Simulation summary

formula	space group	method	volume [Å³ per atom]
ZrSi5C4Ge2	P3m1	DFT-HSE06	14